Crystal & Symmetry & System & Functional & Remark & Result \\
\hline
Cs$_4$H$_4$S$_3$Se & Cm, #8 & - & PBEsol & - & highest zone-centre vibration of the computed cell 2571 cm⁻¹ \\
Al$_4$As$_4$InP & R3m, #160 & +1.5% axial strain in the [0001] direction & PBEsol & - & volume 23.5 Å³/atom \\
Al$_3$In$_3$N$_5$P & P3m1, #156 & - & HSE06 & - & density of states within about 0.4 eV of the Fermi level 0.065 states/eV per atom \\
FeMn$_2$Pd & Pmm2, #25 & P = 4 GPa & r²SCAN+rVV10 & - & spin polarisation near the Fermi level -50.47 %; largest spin moment on one atom 3.904 μB \\
Ga$_2$LaTi$_2$ & I4/mmm, #139 & cell parameters taken from LaSc$_2$Ga$_2$ & PBEsol & - & calculated band gap 0.00 eV \\
Ti2PtPd3 & Pmm2 & - & r2SCAN & doubtful: it relaxed to a cell whose proportions differ from the given one's by over 8% & lowest optical phonon at the zone centre (negative if imaginary) 74.29 cm⁻¹ \\
Cu$_2$InO$_4$Y & R$\bar{3}$m, #166 & SL with (m, n) = (2, 2) & GW (G0W0 from PBEsol) & - & calculated band gap 1.56 eV \\
KAu2P2 & I4/mmm & - & HSE06 & - & volume 19.8 Å³/atom \\
HfNi$_2$P$_2$ & P$\bar{3}$m1, #164 & cell parameters taken from TaNi$_2$P$_2$ & r2SCAN & - & mean distance to the nearest neighbour 2.263 Å; mean distance from the Hf site to its 12 nearest neighbours 2.770 Å \\
La$_4$S$_3$Sn & I4/mmm, #139 & - & HSE06 & - & formation energy -1.96 eV/atom \\
InWZr$_2$ & P4/mmm, #123 & - & HSE06 & without LO-TO splitting & highest zone-center phonon 231 cm-1 \\
Se$_6$SnTiZr & R3, #146 & - & r²SCAN+rVV10 & - & lattice constant a 6.476 Å; lattice constant c 18.57 Å; density 5.405 g/cm³; mean distance to the nearest neighbour 2.607 Å \\